{"compound": "Ba3Bi2", "space_group": "R-3c", "method": "MACE-MPA-0 (machine-learned potential)", "G_Hill [GPa]": 6.63, "VRH Young's modulus [GPa]": 17.59, "C11 [GPa]": 27.45, "C12 [GPa]": 16.00, "C13 [GPa]": 11.97, "C33 [GPa]": 20.25}
{"compound": "CGe₄Si₄Sn", "space_group": "Cm", "method": "PET-OMat-S (machine-learned potential)", "V/N [Å³ per atom]": 20.4}
{"compound": "MgPSe₃", "space_group": "R-3", "method": "r2SCAN+D3(BJ)", "m_h* (harmonic average over directions) [mₑ]": 0.853}
{"compound": "ordered Mg₀.₇₅Zn₀.₂₅O", "space_group": "R-3m", "method": "MACE-MPA-0 (machine-learned potential)", "ΔE_f [eV/atom]": -2.48}
{"compound": "FeMn₂Ni₄Pt", "space_group": "Pmmm", "method": "GGA-PBEsol", "remark": "not the ground state; doubtful: it relaxed to a cell whose proportions differ from the given one's by over 8%", "V/N [Å³ per atom]": 11.5}
{"compound": "N₆Ta₅Zr₃", "space_group": "C2/m", "system": "on the lattice of Ta5Nb3N6", "method": "r2SCAN+SOC", "N(E) within ~0.4 eV of E_F [states/eV per atom]": 0.380}
{"compound": "Fe6GaGe", "space_group": "P-6m2", "system": "-3% biaxial strain in the (0001) plane", "method": "WC", "total magnetic moment per atom [μ_B/atom]": 1.57}
{"compound": "MnMoP2", "space_group": "P63/mmc", "method": "GGA-PBEsol", "C13 [GPa]": 154.6, "C33 [GPa]": 391.1, "C44 [GPa]": 198.0, "maximum local spin moment [Bohr magnetons]": 1.500, "Hill-averaged Poisson ratio": 0.236, "aggregate compressional wave velocity V_P [km s⁻¹]": 7.510}
{"compound": "FePd7", "space_group": "Fm-3m", "method": "LDA", "C44 [GPa]": 104.6, "maximum local spin moment [Bohr magnetons]": 3.280, "E_MAE (easy axis > 0) [meV/atom]": 0.000, "K_u [MJ/m³]": 0.000, "orbital contribution to the magnetic moment of the most magnetic element [Bohr magnetons]": 0.073, "Hill-averaged Poisson ratio": 0.351}
{"compound": "CoO₂S₂Sr₂Zn", "space_group": "P3m1", "method": "HSE06", "lattice constant a [Å]": 3.921, "c lattice constant [Å]": 11.55, "density [g/cm3]": 4.271, "mean NN distance [Å]": 2.143}
{"compound": "GeC (germanium carbide)", "space_group": "R3m", "method": "LAK", "m_h* (harmonic average over directions) [mₑ]": 0.397}
{"compound": "O₆ScTaTi", "space_group": "P-31c", "method": "GGA-PBEsol", "ΔE_f [eV/atom]": -3.19}
{"compound": "C₆N₆Te₃", "space_group": "P2₁/m", "method": "r2SCAN+D3(BJ)", "average electron effective mass [mₑ]": 0.59}
{"compound": "Tl3AsS3", "space_group": "R3m", "system": "+1.6% biaxial strain in the (0001) plane, other dimensions held", "method": "SevenNet-0 (machine-learned potential)", "remark": "doubtful: it relaxed to a cell whose proportions differ from the given one's by over 8%", "E(ε) − E(0) [meV/atom]": 0.715, "mean in-plane stress σ_∥ (positive = tensile) [GPa]": 0.243}
{"compound": "CdPbTe₂", "space_group": "C2/m", "method": "SevenNet-0 (machine-learned potential)", "remark": "without LO-TO splitting", "highest optical phonon frequency at Γ [cm^-1]": 112}
{"compound": "wolframite-type iron vanadate", "space_group": "P2/c", "method": "r²SCAN", "remark": "doubtful", "average electron effective mass [mₑ]": 1.50}
{"compound": "CaK₂O₇Ta₂", "space_group": "I4/mmm", "method": "DD-RSH-CAM", "calculated minimum direct band gap [eV]": 5.812}
{"compound": "ClLa₂O₄Sm", "space_group": "P4/mmm", "method": "GGA-PBEsol", "V/N [Å³ per atom]": 18.1}
{"compound": "NbO₁₂P₆", "space_group": "R-3", "system": "+1.2% biaxial strain in the (0001) plane", "method": "r2SCAN+D3(BJ)", "lattice strain Δd/d_0 of the (0001) planes [%]": -0.052}
{"compound": "CoFe₂Ga₄Hf₂Ir₄Ni₃", "space_group": "Fmm2", "method": "GGA-PBEsol", "V/N [Å³ per atom]": 13.4}
{"compound": "Hf₃PtSb₂Zr₃", "space_group": "P-62m", "method": "PET-MAD-S 1.6 (machine-learned potential)", "remark": "without LO-TO splitting", "highest optical phonon frequency at Γ [cm^-1]": 185}
{"compound": "YInTi2O7", "space_group": "Imma", "method": "r²SCAN", "density [g/cm3]": 5.426, "mean NN distance [Å]": 2.000, "lattice constant a [Å]": 7.009, "b-axis lattice constant [Å]": 7.179, "c lattice constant [Å]": 10.01, "Ti-site bond length averaged over the 6 nearest neighbours [Å]": 1.949}
{"compound": "AlCoCu", "space_group": "Imma", "method": "GGA-PBEsol", "total magnetic moment per atom [μ_B/atom]": 0.29}
{"compound": "La12Sn3Al", "space_group": "P4/mmm", "method": "PET-OMat-S (machine-learned potential)", "lowest optical-branch frequency at the BZ center (negative for an imaginary mode) [cm^-1]": 31.26}